crystal  system  method  remark  result
diamond (C)  pair made of substitutional Sn and substitutional O, charge -1, spin 1/2, about C1 symmetry, nucleus: C with 3 C at 1.48 to 1.54 Å and 1 Sn at 2.22 Å, 2.97 Å from the atom with the most spin  PBEsol on HSE06 geometries  -  isotropic ¹³C hyperfine coupling constant 33.6 MHz; ¹³C anisotropic hyperfine parameter b (A∥ = a + 2b) 7.33 MHz; atomic spin population (Voronoi partitioning) 0.062 electrons
4H-SiC  interstitial Rh, 4H polytype, charge +2, spin 1/2, about Cs symmetry, nucleus: C with 4 Si at 1.91 to 2.01 Å and 1 Rh at 2.20 Å, 2.2 Å from the atom with the most spin, mean of 2 alike  r²SCAN on HSE06 geometries  in a test radical the isotropic part was over 25% off the all-electron value  isotropic ¹³C hyperfine coupling constant 9.79 MHz; ¹³C anisotropic hyperfine parameter b (A∥ = a + 2b) 2.01 MHz